First-principles data

With r²SCAN with HSE06 band edges, we obtain for RhO2 on GaN(0001) (remark: this method failed its lab check) an electron barrier of 0.78 eV and a hole barrier of 2.37 eV.
With r²SCAN+rVV10 with HSE06 band edges, we obtain for Ta(110) on a LiNbO3(11-20) substrate (remark: this method failed a lab check: a barrier's change between two metals on one substrate) an electron barrier of 0.86 eV and a hole barrier of 4.18 eV.
Calculations on a CoSi2 contact on Ge(001) with r²SCAN with HSE06 band edges yield an electron barrier of 0.65 eV and a hole barrier of 0.00 eV.
Calculations on a SrVO3 contact on AlN(0001) with r²SCAN with HSE06 band edges (remark: this method failed its lab check) yield an electron barrier of 2.81 eV and a hole barrier of 2.80 eV.
With r²SCAN+rVV10 with HSE06 band edges, we obtain for the Cu(111)/ML WS2 contact (remark: this method failed a lab check: a barrier's change between two contacts, against spectra) an electron barrier of 0.548 eV and a hole barrier of 1.518 eV.
Calculations on Ir(001) on YVO4(100) (zircon structure) with r²SCAN+rVV10 with HSE06 band edges yield an electron barrier of 0.81 eV.
With r²SCAN+rVV10 with HSE06 band edges, we obtain for Cu(001) on a Ta3N5(011) (pseudobrookite structure) substrate an electron barrier of 0.13 eV.
With r²SCAN with HSE06 band edges, we obtain for an IrSi contact on GaN(10-10) (remark: this method failed its lab check) an electron barrier of 0.92 eV and a hole barrier of 2.23 eV.
With r²SCAN with HSE06 band edges, we obtain for WIr on ZnS(110) (remark: this method failed its lab check) an electron barrier of 1.46 eV and a hole barrier of 1.90 eV.
With r²SCAN+rVV10 with HSE06 band edges, we obtain for Pt(100) on a SrBr2(001) substrate (remark: this method failed a lab check: a barrier's change between two metals on one substrate) an electron barrier of 3.07 eV and a hole barrier of 2.44 eV.
With r²SCAN with HSE06 band edges, we obtain for a Sn contact on GaAs(110) (remark: this method failed a lab check: a barrier's change between two contacts on one III–V crystal; this method failed a lab check: a barrier's change between two nitrides or other such compounds on Si or Ge) an electron barrier of 0.68 eV and a hole barrier of 0.54 eV. In experiments on Sn on GaAs, the Schottky barrier for electrons is 0.8 eV ((100) face, n-type, clean surface, C-V).
Calculations on a PdTe contact on α-Ga2O3(0001) with r²SCAN with HSE06 band edges (remark: this method failed its lab check) yield an electron barrier of 2.60 eV and a hole barrier of 2.02 eV.
Calculations on a NbN contact on AlGaN2(10-10) with r²SCAN with HSE06 band edges (remark: this method failed its lab check) yield an electron barrier of 1.74 eV and a hole barrier of 2.44 eV.
With r²SCAN with HSE06 band edges, we obtain for a MoAl5 contact on AlGaAs2(110) (remark: this method failed its lab check) an electron barrier of 0.78 eV and a hole barrier of 0.96 eV.
With r²SCAN with hybrid band edges, we obtain for Sc0.6Al0.4O1.5 on a Si substrate (remark: a learned potential made the glass; this method failed its lab check) an electron barrier of 1.591 eV and a hole barrier of 3.744 eV.
Calculations on As in place of Si at the interface of NiSi(212) on Si(001) (1.69×10¹⁴ per cm²) with r²SCAN (remark: a nearly equal site gives another shift; an idealized interface; this method failed its lab check) yield an electron barrier of 0.26 eV and a hole barrier of 0.52 eV.
Calculations on ZrSi2(010) on a ZnGa2O4(100) substrate with r²SCAN+rVV10 with HSE06 band edges (remark: this method failed a lab check: a barrier's change between two metals on one substrate) yield an electron barrier of 0.36 eV and a hole barrier of 4.06 eV.
Calculations on La3In on ZnTe(110) with r²SCAN with HSE06 band edges (remark: this method failed its lab check) yield an electron barrier of 0.73 eV and a hole barrier of 1.23 eV.
With r²SCAN+rVV10 with HSE06 band edges, we obtain for the Fe(100)/ML SnO contact (remark: the sheet didn't stay whole; this method failed a lab check: a barrier's change between two contacts, against spectra) an electron barrier of 2.189 eV and a hole barrier of 1.799 eV.
Calculations on Fm-3m Cu(111) on Pnma Sb2S3(100) with r²SCAN+rVV10 with HSE06 band edges (remark: this method failed a lab check: a barrier's change between two metals on one substrate) yield an electron barrier of 0.37 eV and a hole barrier of 1.41 eV.
Calculations on a Ni contact on AlGaN2(10-10) with r²SCAN with HSE06 band edges (remark: this method failed its lab check) yield an electron barrier of 2.19 eV and a hole barrier of 2.00 eV.
Calculations on YMg(100) on a BaTe3(001) substrate with r²SCAN+rVV10 with HSE06 band edges (remark: this method failed a lab check: a barrier's change between two metals on one substrate) yield an electron barrier of 0.31 eV and a hole barrier of 1.07 eV.
With r²SCAN with HSE06 band edges, we obtain for a VCoSi contact on Si(001) (remark: this method failed its lab check) an electron barrier of 0.50 eV and a hole barrier of 0.62 eV.
With r²SCAN with HSE06 band edges, we obtain for Lu3Si5 on GaSb(110) (remark: this method failed a lab check: a barrier's change between two contacts on one III–V crystal; this method failed a lab check: a barrier's change between two nitrides or other such compounds on Si or Ge) an electron barrier of 0.13 eV and a hole barrier of 0.41 eV.
Calculations on a HfSi contact on Si(111), with Pt segregated at the interface with r²SCAN with HSE06 band edges (remark: this method failed its lab check) yield an electron barrier of 0.27 eV and a hole barrier of 0.85 eV.
Calculations on a RuB2 contact on Ge(110) with r²SCAN with HSE06 band edges (remark: this method failed its lab check) yield an electron barrier of 0.63 eV and a hole barrier of 0.02 eV.
With r²SCAN with HSE06 band edges, we obtain for a ScCu contact on diamond(111) (remark: this method failed its lab check) an electron barrier of 4.18 eV and a hole barrier of 1.12 eV.
Calculations on WC(10-10) on a SrHfO3(010) substrate with r²SCAN+rVV10 with HSE06 band edges (remark: this method failed a lab check: a barrier's change between two metals on one substrate) yield an electron barrier of 3.03 eV and a hole barrier of 2.71 eV.
Calculations on Hf(0001) on a Ba4Sb2O(001) substrate with r²SCAN+rVV10 with HSE06 band edges (remark: this method failed a lab check: a barrier's change between two metals on one substrate) yield an electron barrier of -0.01 eV and a hole barrier of 0.96 eV.
With r²SCAN with hybrid band edges, we obtain for Hf0.8Mg0.2O1.8 on a 4H-SiC substrate (remark: a learned potential made the glass; this method failed a lab check: barrier for electrons) an electron barrier of 0.843 eV.
Calculations on Ti2AlC(0001) on a FeGa3(111) substrate with r²SCAN+rVV10 with HSE06 band edges (remark: this method failed a lab check: a barrier's change between two metals on one substrate) yield an electron barrier of 0.26 eV and a hole barrier of 0.66 eV.
Calculations on Hf2Ga3 on AlN(0001) with r²SCAN with HSE06 band edges (remark: this method failed its lab check) yield an electron barrier of 2.46 eV and a hole barrier of 3.15 eV.